Simulation summary

At the r2SCAN meta-GGA level, MgSb2O6 (magnesium antimonate) (P-42_1m) shows an incompressibility of 173 GPa.
At the vdW-DF-cx level, CdZn2S2Se (R3m) shows an incompressibility of 63 GPa.
At the r2SCAN meta-GGA level, double perovskite cesium sodium scandium chloride (Fm-3m) shows an incompressibility of 23 GPa.
At the PET-OMat-S (machine-learned potential) level, Zr3Ir4Ge4 (Immm) shows an incompressibility of 183 GPa.
According to rigid-ion Morse (force field), NiCr2SnO6 (R3) has an incompressibility of 205 GPa.
At the MACE-MPA-0 (machine-learned potential) level, Re3SnS4Te4 (R3m) shows an incompressibility of 25 GPa.
According to DFT (PBEsol), Y5CSe4 (I4/m) has an incompressibility of 87 GPa.
According to DFT (PBEsol), La12In3Al (P4/mmm) has an incompressibility of 44 GPa.
At the PET-OMat-S (machine-learned potential) level, Hf5C4N (R-3m) shows an incompressibility of 237 GPa.
At the MACE-MPA-0 (machine-learned potential) level, TlSb2 (P6/mmm) shows an incompressibility of 44 GPa.
According to SevenNet-0 (machine-learned potential), Cs2BiF6 (Fm-3m) has an incompressibility of 9 GPa.
According to MACE-MPA-0 (machine-learned potential), TaIr3 (I4/mmm) has an incompressibility of 373 GPa.
According to SevenNet-0 (machine-learned potential), AgCa2GaTe4 (I-42m) has an incompressibility of 30 GPa.
According to MACE-MPA-0 (machine-learned potential), Ta4VFe5 (P4/mmm) has an incompressibility of 193 GPa.
At the SevenNet-0 (machine-learned potential) level, Zn4Se3S (P-43m) shows an incompressibility of 61 GPa.
According to PET-OMat-S (machine-learned potential), VRuGa (P6_3/mmc) (in the VNiGa lattice) has an incompressibility of 290 GPa.